Formula  Space group  Case  Theory  Remark  Result
gaseous Sn(CH2SiMe3)Cl3  -  name: trichloro(trimethylsilylmethyl)tin  r²SCAN-D4//ωB97X-D3(BJ)  not checked against measurements; the ion is at best metastable  adiabatic ionization energy (AIE) 9.26 eV
amorphous Al2O3 with 7.2 OH per 100 Å² of surface  -  MoCl5 adsorbed on a full inhibitor layer of hexafluoroacetylacetone (enol) (bound by Hhfac + OH* → C5HO2F6* + H2O; 2.7 per nm²), in-plane cell area 1.11 nm²  r²SCAN+rVV10  not checked against measurements; one patch of a glass that a learned potential made; the slab has a lower form  molecular E_ads, negative for exothermic adsorption -0.50 eV
amorphous hydrogenated silicon carbonitride (a-SiCN:H) containing 21 at.% hydrogen (Si46N32C26H28 model)  -  one Cl2 molecule, static structure, most stable location in one simulation box, center-to-nearest-atom distance in undisturbed glass: 2.22 Å, shortest contact: Cl···H 2.02 Å  r²SCAN+rVV10  the glass is a bond-switching model; for the intact gas, which may also react with the glass; the gas is partly an ion, which semilocal DFT favours  atoms-in-molecules (AIM) net molecular charge -0.35 e; molecular bond length 2.122 angstrom; max. glass-atom displacement 0.36 angstrom; strain energy stored in the glass 0.30 eV
monoclinic HfO2(010) between Mo(110) electrodes  -  Mo atom (bonded to 9 Mo at 2.57 to 3.19 Å and 1 Hf at 3.32 Å; in the electrode's outer plane) in a stack  PBEsol ΔSCF on r²SCAN geometries  atoms' shifts narrowly missed their lab check; one small model of the interface  BE(Mo 3d5/2) from the Fermi level after calibration against a single measured line 227.90 eV; Mo 3d core-level shift (CLS) with respect to the mean line inside the electrode -0.28 eV; initial-state Mo 3d CLS (vs. electrode interior average) -0.10 eV; final-state term of ΔE_B(Mo 3d) relative to the mean E_B in the electrode interior -0.18 eV
gaseous GaMe(NMe3)  -  name: methyl(trimethylamine)gallium  ωB97M-V//ωB97X-D3(BJ)  -  Ga 4s contribution to the orbital from which the electron is removed in vertical ionisation 32 %; Ga 4p contribution to the orbital from which the electron is removed in vertical ionisation 27 %; C 2p contribution to the orbital from which the electron is removed in vertical ionisation 27 %; weight of the vertical-ionisation hole orbital outside the span of the occupied free-atom shells 4 %; root-mean-square orbital radius r_rms of the electron removed by vertical ionization 1.9 angstrom
gas-phase dissociation Ga(MeCp)Me2 → Ga(MeCp)Me + CH3  -  -  r²SCAN-D4//ωB97X-D3(BJ)  not checked against measurements  bond cleavage energy at 0 K 2.91 eV
Si(100)-p(2×2) (clean, buckled dimers)  -  S atom (bonded to 2 C) of intact adsorbed thiophene, adsorbed at an areal density of 0.85/nm²  HSE06 ΔSCF on r²SCAN+rVV10 geometries  its lab check passed, but had no case like this  sulfur 2p3/2 ionisation energy referred to the adsorbate-free surface's vacuum level after calibration against a single measured line 167.42 eV
copper (111) surface, bare before adsorption, with 18.2 × 10¹⁴ Br atoms/cm² adsorbed  -  0.66 nm² slab cell  r²SCAN+rVV10  a rebuilt layer, which a real surface needn't reach; from a provisional projection  Br-Cu ICOHP (avg.), added Br attached to 3 Cu -1.24 eV; mean Br-Cu bond order (ICOBI) for added Br bonded to 3 Cu 0.18
titanium disilicide  Cmcm, no. 63  interstitial Ti (Ti_i), lowest-energy non-dumbbell interstitial found, in an open site  r²SCAN + dilute-defect thermodynamics with r²SCAN vibrations  not checked against measurements  log10 of the equilibrium defect concentration per lattice site at 400 °C in the stoichiometric crystal -40.0; log10 of the equilibrium defect concentration per lattice site at 400 °C with 0.2 at.% excess Si -44.3; log10 of the equilibrium defect concentration per lattice site at 400 °C with 0.2 at.% excess Ti -31.6
initially bare TiN(100), after adsorbing 5.6 O per nm²  -  removal of one surface atom as TiO2(g), 0.71 nm² cell  RPBE//r²SCAN+rVV10  not checked against measurements; a rebuilt layer, which a real surface needn't reach; an upper bound  lowest removal energy found among the sites, with any ligands supplied by the surface 8.47 eV
amorphous indium gallium zinc oxide with an atomic ratio of In:Ga:Zn = 2:1:1  -  O atom (bonded to 2 In and 1 Ga; 3.57 Å from the defect) at an O vacancy (charge +2; the missing O was bonded to 2 In and 1 Zn; nearest metals In at 2.5 Å, In at 2.5 Å, Zn at 2.6 Å, Ga at 2.7 Å and Ga at 3.4 Å)  HSE06 on r²SCAN geometries  such values missed their lab check; a learned potential made the glass  ¹⁷O C_Q 4.20 MHz
COOH* → CO2* + H* step on the Si-terminated RhSi(011) slab (MnP prototype, axes b < a < c)  -  -  harmonic transition-state theory on rev-vdW-DF2  this method missed its lab check on barriers  log10 of the rate constant of the forward reaction in s⁻¹ at 200 °C 6.9; log10 of the rate constant of the forward reaction in s⁻¹ at 300 °C 7.9; log10 of the rate constant of the forward reaction in s⁻¹ at 400 °C 8.7; log10 of the reverse reaction rate per site in s⁻¹ at unit coverages and 300 °C 5.0
interstitial H atom in the vicinity of the a-SiO2/a-InGaZnO4 interface  -  within amorphous SiO2, 5.7 Å off interface 1, attached to 1 O in charge state q = +1, to 1 Si in charge state q = -1, electron chemical potential at the VBM of a-InGaZnO4, H2 molecules as reference  r²SCAN  one site in one model; not checked against measurements  defect formation energy E_f for q = 0 2.26 eV
gaseous Mo(MeCp)  -  name: (methylcyclopentadienyl)molybdenum  ωB97M-V//ωB97X-D3(BJ)  -  Mo 4d contribution to the orbital from which the electron is removed in vertical ionisation 37 %; C 2p contribution to the orbital from which the electron is removed in vertical ionisation 28 %; Mo 5s contribution to the orbital from which the electron is removed in vertical ionisation 27 %; weight of the vertical-ionisation hole orbital outside the span of the occupied free-atom shells 5 %; root-mean-square orbital radius r_rms of the electron removed by vertical ionization 2.0 angstrom
H-covered Si0.5Ge0.5(001)-2×1, strained to the lattice of Si (−2.0%)  -  reaction SiH4(g) + H* → SiH3* + H2(g) (exchange with a surface group; the molecule's Si atom gives one of its own H atoms to the leaving group, and takes the surface's) at a surface Si atom, 2.36 nm² cell  transition-state theory on HSE06-D3(BJ)//r²SCAN+rVV10  not checked against measurements; one random arrangement of the alloy  base-10 logarithm of the per-site rate (s⁻¹, per free site) of barrier crossing from the gas at 1 Torr and 400 °C -10.6; base-10 logarithm of the per-site rate (s⁻¹, per free site) of barrier crossing from the gas at 1 Torr and 600 °C -6.8; base-10 logarithm of the per-site rate (s⁻¹, per free site) of barrier crossing from the gas at 1 Torr and 800 °C -4.4; base-10 logarithm of the per-site rate (s⁻¹, per free site) of barrier crossing from the gas at 1 Torr and 1000 °C -2.7; log10 k (s⁻¹) for barrier crossing from the adsorbed state, 400 °C -4.0; log10 k (s⁻¹) for barrier crossing from the adsorbed state, 600 °C 0.1
3C-silicon carbide  -  interstitial O atom (O_i), charge-neutral  HSE06  from a small supercell, whose images affect the defect strongly; rough, as an atom is too loosely held to be harmonic  minimum principal value of the onsite force-constant tensor Φ_ii of the oxygen atom 1.6 eV/Å²; on-site force constant of O along the intermediate principal axis 9.8 eV/Å²; on-site force constant of O along the stiffest direction 72.8 eV/Å²